Crystal	Symmetry	Theory	Result
AgZn2InO4	I-42m, #121	SevenNet-0 (machine-learned potential)	G_VRH 21.89 GPa; Hill Young's modulus E_H 61.48 GPa; C11 118.3 GPa; C12 97.02 GPa; C13 99.75 GPa; C33 138.7 GPa
NaScS2O8	P-3m1, #164	DFT-LDA	G_VRH 32.94 GPa; Hill Young's modulus E_H 82.57 GPa; C11 141.2 GPa; C12 73.04 GPa; C13 23.08 GPa
Sb3GaSe3STe2	Cm, #8	PET-OMAD-S+D3(BJ) (machine-learned potential)	G_VRH 15.93 GPa; Hill Young's modulus E_H 38.50 GPa; highest zone-center phonon frequency of the computed cell 246.6 cm^-1; ν (Hill average) 0.209
ordered BaSe0.25Te0.75	Pmmm, #47	PET-MAD-S 1.6 (machine-learned potential)	G_VRH 19.83 GPa; Hill Young's modulus E_H 49.32 GPa; ν (Hill average) 0.244; longitudinal wave velocity of the polycrystalline aggregate 3.414 km/s; transverse acoustic velocity v_T in polycrystalline form 1.987 km/s; Debye temperature (elastic) 189.1 K
LaPdAgGa2	I-4m2, #119	SevenNet-l3i5 (machine-learned potential)	G_VRH 17.88 GPa; Hill Young's modulus E_H 49.98 GPa; C11 97.21 GPa; C12 67.91 GPa; C13 75.84 GPa; C33 101.6 GPa
MgGa2Se3Te	P1, #1	SevenNet-0+D3(BJ) (machine-learned potential)	G_VRH 16.42 GPa; Hill Young's modulus E_H 43.36 GPa; ν (Hill average) 0.320; longitudinal wave velocity of the polycrystalline aggregate 3.587 km/s; transverse acoustic velocity v_T in polycrystalline form 1.846 km/s; Debye temperature (elastic) 207.8 K
Tl4InP3S3	Pmm2, #25	PET-OMat-S (machine-learned potential)	G_VRH 13.40 GPa; Hill Young's modulus E_H 34.56 GPa; highest zone-center phonon frequency of the computed cell 309.8 cm^-1; mixing energy relative to In5P3S3 and Tl5P3S3 in the Pmm2 structure 12.07 meV/atom; ν (Hill average) 0.290; longitudinal wave velocity of the polycrystalline aggregate 2.804 km/s
LiCd2AlS4	I-42m, #121	PET-OMat-S+D3(BJ) (machine-learned potential)	G_VRH 19.03 GPa; Hill Young's modulus E_H 50.94 GPa; C11 69.85 GPa; C12 41.89 GPa; C13 45.86 GPa; C33 65.33 GPa
TaCuCo4	F-43m, #216	EAM (force field)	G_VRH 64.54 GPa; Hill Young's modulus E_H 171.8 GPa; C11 232.0 GPa; C12 137.4 GPa; C44 79.51 GPa; ν (Hill average) 0.331
Ni5Cd	P4/mmm, #123	PET-OMat-S (machine-learned potential)	G_VRH 36.89 GPa; Hill Young's modulus E_H 102.8 GPa; C11 197.0 GPa; C12 120.9 GPa; C13 161.2 GPa; C33 171.1 GPa
YIr2GeP	I4mm, #107	PET-OMat-S (machine-learned potential)	G_VRH 72.92 GPa; Hill Young's modulus E_H 189.5 GPa; C11 268.2 GPa; C12 117.9 GPa; C13 98.64 GPa; C33 250.8 GPa
Ag3NbSe3Te	R3m	PET-OMAD-S (machine-learned potential)	G_VRH 11.94 GPa; Hill Young's modulus E_H 30.82 GPa; C11 42.78 GPa; C12 16.73 GPa; C13 18.20 GPa; C33 31.26 GPa